Calculated properties

At the harmonic transition-state theory on optB88-vdW//rev-vdW-DF2 level, the reaction Ru(dmbd)(CO)2* → Ru(dmbd)(CO)* + CO* on Al/Ru-terminated RuAl(110) (dmbd: 2,3-dimethylbutadiene) (remark: the same calculation in rev-vdW-DF2 missed its lab check on barriers) shows a base-10 logarithm of the forward reaction rate constant in s⁻¹ at 200 °C of 10.8, a base-10 logarithm of the forward reaction rate constant in s⁻¹ at 300 °C of 11.3, a base-10 logarithm of the forward reaction rate constant in s⁻¹ at 400 °C of 11.6 and a common logarithm of the rate constant of the back reaction in s⁻¹ per site, at 300 °C and unit coverages of 6.7.